First-principles data

Calculations on a V_O filled by one H in amorphous In-Si-O, In:Si = 5:1 with HISS (remark: a learned potential made the glass; not checked against measurements) yield a spread (1σ) over sites in the reaction energy per H of H2 gas filling the vacancy, with charge 0 empty and +1 filled and the Fermi energy at the CBM of 0.57 eV and a spread (1σ) over sites in the reaction energy per H of H2 gas filling the vacancy, with charge +2 empty and +1 filled and the Fermi energy at the CBM of 0.62 eV.

With DD-PBE0, we obtain for a V_O filled by one H in amorphous In-Si-O, In:Si = 14:1 (remark: a learned potential made the glass; not checked against measurements; only 6 of 12 sites gave a value) a spread (1σ) over sites in the reaction energy per H of H2 gas filling the vacancy, with charge 0 empty and +1 filled and the Fermi energy at the CBM of 0.25 eV.

With HSE06, we obtain for hydrogen-occupied oxygen vacancy (one H) in amorphous SnO2 (remark: a learned potential made the glass; not checked against measurements) a spread (1σ) over sites in the reaction energy per H of H2 gas filling the vacancy, with charge 0 empty and +1 filled and the Fermi energy at the CBM of 0.87 eV and a spread (1σ) over sites in the reaction energy per H of H2 gas filling the vacancy, with charge +2 empty and +1 filled and the Fermi energy at the CBM of 0.55 eV.

Calculations on a V_O filled by one H in amorphous In-Nb-O, In:Nb = 5:1 with r2SCAN (remark: a learned potential made the glass; not checked against measurements) yield a spread (1σ) over sites in the reaction energy per H of H2 gas filling the vacancy, with charge 0 empty and +1 filled and the Fermi energy at the CBM of 0.45 eV and a spread (1σ) over sites in the reaction energy per H of H2 gas filling the vacancy, with charge +2 empty and +1 filled and the Fermi energy at the CBM of 0.19 eV.